LiMoP₂O₇ [P2₁]; r²SCAN+U (remark: the magnetic order is undecided); net magnetization: 0.3 μB/atom
Cr3Te2S2 [C2/m]; r²SCAN; net magnetization: 1.4 μB/atom